The etch step (*O)2SiF2 + HF(g) + H2O(g) → (*O)SiF3 + *OH + H2O(g) (HF breaking the Si-O back bond, with H2O as the proton's relay) on amorphous SiO2 with 4.1 OH per nm² (at a site where one Si atom starts bonded to F at 1.58, F at 1.58, O at 1.59, O at 1.61 Å, 1.45 nm² cell) was studied in ωB97M-V//r²SCAN+rVV10 (remark: not checked against measurements; a better way to the gas may need less; one patch of a glass that a learned potential made; one site of one small amorphous model; the reference surface relaxed to a lower form; the surface is metastable, as it has a lower form), where its E<sub>des</sub> of the gaseous product equals 0.68 eV.